Simulation summary

r2SCAN gives the (110) surface of Ti5Os (space group Cmmm) a surface energy σ of 2.23 J/m^2.